DFT results

We ran PBE+U on RbNa2CoO3 (rubidium sodium cobalt oxide) [Pmmn, no. 59] and found that its formation energy is -1.56 eV per atom. We ran SevenNet-l3i5 (machine-learned potential) on Zn2Al2O5 (zinc aluminum oxide) [P63/mmc, no. 194] and found that its formation energy is -2.24 eV per atom. We ran PBE on Rb2Y2S3O [Pm, no. 6] (remark: doubtful: it includes the strain energy of another functional's geometry) and found that its formation energy is -2.04 eV per atom. When SbNbAs2Br2 [P-6m2] is calculated with LDA (remark: doubtful: it includes the strain energy of another functional's geometry), the formation energy is -0.26 eV per atom. When PbHgSeTe [R3m] is calculated with PBEsol, the formation energy is -0.18 eV per atom. When RuCu intermetallic [R-3m, no. 166] is calculated with MACE-MPA-0 (machine-learned potential), the formation energy is 0.30 eV per atom. We ran PBE on Na2MnZnP2 (sodium manganese zinc phosphide) [P-4m2, no. 115] and found that its formation energy is -0.44 eV per atom. We ran LDA on GaAlSb2 (gallium aluminum antimonide) [Pmn21, no. 31] and found that its formation energy is -0.17 eV per atom.